Computed values

HSE06+D3(BJ) gives a W vacancy near the interface of amorphous HfO$_{2}$ on monolayer WSe$_{2}$ (3.2 Å into the 2D WSe$_{2}$ monolayer from interface 1, 6 Se nearest neighbours) (remark: one site in one model; the carrier is trapped on other atoms nearby; the defect moves or rebonds away from this site; this method missed its lab check) an isotropic HFCC (183W) of the atom with the largest spin population, charge state +1 of -30.4 MHz.